{"compound": "InGaZnO₄ (amorphous)", "system": "O atom (bonded to 1 In and 2 Ga; 2.66 Å from the defect) at an O vacancy holding two H (charge +2; as one H on metal and a hydroxyl; the missing O was bonded to 1 In, 1 Ga and 1 Zn; nearest metals Zn at 1.9 Å, Ga at 2.0 Å, In at 2.5 Å, Ga at 2.7 Å and Ga at 3.1 Å)", "method": "r2SCAN meta-GGA", "remark": "not checked against measurements; a learned potential made the glass; without the cell's charged background, about 0.2 eV higher per unit of positive charge; with the core hole its sign may differ", "ΔEB(O 1s, initial state) with respect to the pristine-film O average [eV]": 0.35, "change in the atom's initial-state O 1s binding energy on introducing the defect [eV]": 0.55}
{"compound": "a-In-Ga-O (cation ratio In:Ga = 3:1)", "system": "O atom (bonded to 3 In and 1 Ga; to 2 In and 1 Ga without the defect; 2.82 Å from the defect) at interstitial H (charge +1; as a hydroxyl; nearest metals In at 2.5 Å, In at 2.7 Å, In at 2.7 Å, Ga at 2.8 Å and Ga at 2.9 Å)", "method": "r2SCAN meta-GGA", "remark": "not checked against measurements; a learned potential made the glass; includes a lasting rearrangement of the glass; without the cell's charged background, about 0.2 eV higher per unit of positive charge; with the core hole its sign may differ", "ΔEB(O 1s, initial state) with respect to the pristine-film O average [eV]": 0.15, "change in the atom's initial-state O 1s binding energy on introducing the defect [eV]": 0.61}
{"compound": "a-In-Ga-O (cation ratio In:Ga = 1:1)", "system": "O atom (bonded to 1 In and 2 Ga; 2.51 Å from the defect) (the lower in shift of 2 such) at interstitial H (charge -1; as H on metal; nearest metals Ga at 1.6 Å, In at 1.9 Å, Ga at 2.7 Å, In at 2.9 Å and Ga at 3.0 Å)", "method": "r2SCAN meta-GGA", "remark": "not checked against measurements; a learned potential made the glass; usually not the lowest form at this charge; without the cell's charged background, about 0.2 eV higher per unit of positive charge; with the core hole its sign may differ", "ΔEB(O 1s, initial state) with respect to the pristine-film O average [eV]": -0.07, "change in the atom's initial-state O 1s binding energy on introducing the defect [eV]": -0.21}
{"compound": "amorphous In-Ga-Zn oxide (In:Ga:Zn = 1:3:2)", "system": "O atom (bonded to 1 In, 1 Ga and 2 Zn; 3.05 Å from the defect) at an O vacancy (charge +2; the missing O was bonded to 1 In, 1 Ga and 1 Zn; nearest metals Zn at 2.4 Å, In at 2.5 Å, Ga at 2.8 Å, Zn at 3.1 Å and Zn at 3.3 Å)", "method": "r2SCAN meta-GGA", "remark": "not checked against measurements; a learned potential made the glass; without the cell's charged background, about 0.2 eV higher per unit of positive charge; with the core hole its sign may differ", "ΔEB(O 1s, initial state) with respect to the pristine-film O average [eV]": 0.30, "change in the atom's initial-state O 1s binding energy on introducing the defect [eV]": -0.15}
{"compound": "a-In-Zn-O (cation ratio In:Zn = 2:1)", "system": "O atom (bonded to 3 In and 1 Zn; 3.42 Å from the defect) at interstitial H (charge +1; as a hydroxyl; nearest metals In at 2.6 Å, In at 2.6 Å, Zn at 2.7 Å, Zn at 2.8 Å and Zn at 3.0 Å)", "method": "r2SCAN meta-GGA", "remark": "not checked against measurements; a learned potential made the glass; includes a lasting rearrangement of the glass; without the cell's charged background, about 0.2 eV higher per unit of positive charge; with the core hole its sign may differ", "ΔEB(O 1s, initial state) with respect to the pristine-film O average [eV]": 0.05, "change in the atom's initial-state O 1s binding energy on introducing the defect [eV]": 0.22}
{"compound": "amorphous InGaZnO_x (In/Ga/Zn molar ratio 1/1/4)", "system": "O atom (bonded to 1 In and 3 Zn; 3.44 Å from the defect) at interstitial H (charge +1; as a hydroxyl; nearest metals Ga at 2.5 Å, Zn at 2.5 Å, Zn at 2.5 Å, Zn at 2.6 Å and Zn at 2.9 Å)", "method": "r2SCAN meta-GGA", "remark": "not checked against measurements; a learned potential made the glass; without the cell's charged background, about 0.2 eV higher per unit of positive charge; with the core hole its sign may differ", "ΔEB(O 1s, initial state) with respect to the pristine-film O average [eV]": -0.24, "change in the atom's initial-state O 1s binding energy on introducing the defect [eV]": 0.01}
{"compound": "amorphous InGaZnO_x (In/Ga/Zn molar ratio 2/1/1)", "system": "O atom (bonded to 3 In and 1 Ga; to 2 In and 1 Ga without the defect; 2.56 Å from the defect) at an O vacancy (charge +2; the missing O was bonded to 1 In and 2 Ga; nearest metals In at 2.0 Å, Ga at 2.6 Å, Ga at 2.7 Å, Zn at 3.1 Å and Zn at 3.3 Å)", "method": "r2SCAN meta-GGA", "remark": "not checked against measurements; a learned potential made the glass; without the cell's charged background, about 0.2 eV higher per unit of positive charge; with the core hole its sign may differ", "ΔEB(O 1s, initial state) with respect to the pristine-film O average [eV]": 0.44, "change in the atom's initial-state O 1s binding energy on introducing the defect [eV]": 0.68}
{"compound": "amorphous InGaZnO_x (In/Ga/Zn molar ratio 10/1/1)", "system": "O atom (bonded to 3 In and 1 Ga; 3.52 Å from the defect) at an O vacancy (charge +2; the missing O was bonded to 3 In and 1 Zn; nearest metals Zn at 2.1 Å, In at 2.2 Å, In at 2.3 Å, In at 2.3 Å and Ga at 3.4 Å)", "method": "r2SCAN meta-GGA", "remark": "not checked against measurements; a learned potential made the glass; without the cell's charged background, about 0.2 eV higher per unit of positive charge; with the core hole its sign may differ", "ΔEB(O 1s, initial state) with respect to the pristine-film O average [eV]": 0.06, "change in the atom's initial-state O 1s binding energy on introducing the defect [eV]": -0.10}
{"compound": "a-In-Zn-O (cation ratio In:Zn = 1:3)", "system": "O atom (bonded to 4 Zn; 2.41 Å from the defect) at interstitial H (charge -1; as H on metal; nearest metals Zn at 1.7 Å, In at 1.9 Å, Zn at 2.6 Å, Zn at 2.8 Å and Zn at 3.2 Å)", "method": "r2SCAN meta-GGA", "remark": "not checked against measurements; a learned potential made the glass; usually not the lowest form at this charge; without the cell's charged background, about 0.2 eV higher per unit of positive charge; with the core hole its sign may differ", "ΔEB(O 1s, initial state) with respect to the pristine-film O average [eV]": -0.07, "change in the atom's initial-state O 1s binding energy on introducing the defect [eV]": -0.30}
{"compound": "a-Ga-Zn-O (cation ratio Ga:Zn = 2:1)", "system": "O atom (bonded to 2 Ga and 1 Zn; 3.13 Å from the defect) at an O vacancy (charge 0; the missing O was bonded to 3 Ga; nearest metals Ga at 1.4 Å, Ga at 1.6 Å, Ga at 2.3 Å, Zn at 3.2 Å and Ga at 3.3 Å)", "method": "r2SCAN meta-GGA", "remark": "not checked against measurements; a learned potential made the glass; with the core hole its sign may differ", "ΔEB(O 1s, initial state) with respect to the pristine-film O average [eV]": 0.21, "change in the atom's initial-state O 1s binding energy on introducing the defect [eV]": 0.04}
{"compound": "amorphous InGaZnO_x (In/Ga/Zn molar ratio 2/1/2)", "system": "O atom (bonded to 2 Ga and 1 Zn; 3.02 Å from the defect) at an O vacancy holding one H (charge +1; as H on metal; the missing O was bonded to 1 In, 1 Ga and 2 Zn; nearest metals Zn at 2.0 Å, Zn at 2.0 Å, Ga at 2.2 Å, In at 2.9 Å and Zn at 3.1 Å)", "method": "r2SCAN meta-GGA", "remark": "not checked against measurements; a learned potential made the glass; includes a lasting rearrangement of the glass; without the cell's charged background, about 0.2 eV higher per unit of positive charge; with the core hole its sign may differ", "ΔEB(O 1s, initial state) with respect to the pristine-film O average [eV]": 0.43, "change in the atom's initial-state O 1s binding energy on introducing the defect [eV]": 0.02}
{"compound": "In₂O₃ (amorphous)", "system": "O atom (bonded to 3 In; 2.81 Å from the defect) at interstitial H (charge -1; as H on metal; nearest metals In at 1.9 Å, In at 2.0 Å, In at 2.8 Å, In at 2.8 Å and In at 3.3 Å)", "method": "r2SCAN meta-GGA", "remark": "not checked against measurements; a learned potential made the glass; usually not the lowest form at this charge; without the cell's charged background, about 0.2 eV higher per unit of positive charge; with the core hole its sign may differ", "ΔEB(O 1s, initial state) with respect to the pristine-film O average [eV]": -0.40, "change in the atom's initial-state O 1s binding energy on introducing the defect [eV]": 0.13}
{"compound": "amorphous InGaZnO_x (In/Ga/Zn molar ratio 4/1/1)", "system": "O atom (bonded to 1 In, 1 Ga and 2 Zn; 2.77 Å from the defect) at an O vacancy holding one H (charge -1; as H on metal; the missing O was bonded to 3 In and 1 Zn; nearest metals Ga at 1.7 Å, In at 1.7 Å, In at 2.5 Å, In at 2.9 Å and Zn at 3.2 Å)", "method": "r2SCAN meta-GGA", "remark": "not checked against measurements; a learned potential made the glass; metals trap two of the electrons, and in HSE06 such forms are almost never as stable as charge +1; without the cell's charged background, about 0.2 eV higher per unit of positive charge; with the core hole its sign may differ", "ΔEB(O 1s, initial state) with respect to the pristine-film O average [eV]": -0.17, "change in the atom's initial-state O 1s binding energy on introducing the defect [eV]": -0.06}
{"compound": "amorphous InGaZnO_x (In/Ga/Zn molar ratio 1/2/1)", "system": "O atom (bonded to 2 In and 1 Ga; 2.94 Å from the defect) at interstitial H (charge +1; as a hydroxyl; nearest metals In at 2.5 Å, Ga at 2.5 Å, In at 2.6 Å, Ga at 3.0 Å and Ga at 3.0 Å)", "method": "r2SCAN meta-GGA", "remark": "not checked against measurements; a learned potential made the glass; includes a lasting rearrangement of the glass; without the cell's charged background, about 0.2 eV higher per unit of positive charge; with the core hole its sign may differ", "ΔEB(O 1s, initial state) with respect to the pristine-film O average [eV]": -0.39, "change in the atom's initial-state O 1s binding energy on introducing the defect [eV]": -0.07}
{"compound": "amorphous InGaZnO_x (In/Ga/Zn molar ratio 3/1/2)", "system": "O atom (bonded to 1 In and 4 Zn; 2.91 Å from the defect) at an O vacancy holding two H (charge +2; as one H on metal and a hydroxyl; the missing O was bonded to 2 In, 1 Ga and 1 Zn; nearest metals In at 2.0 Å, In at 2.2 Å, Ga at 2.2 Å, Zn at 2.9 Å and Ga at 3.4 Å)", "method": "r2SCAN meta-GGA", "remark": "not checked against measurements; a learned potential made the glass; without the cell's charged background, about 0.2 eV higher per unit of positive charge; with the core hole its sign may differ", "ΔEB(O 1s, initial state) with respect to the pristine-film O average [eV]": -0.01, "change in the atom's initial-state O 1s binding energy on introducing the defect [eV]": 0.07}